Calculated properties

r2SCAN predicts that the (336̄1)[11̄00] STGB in hcp Ru has a shortest Ru–Ru interatomic distance of 2.25 angstrom.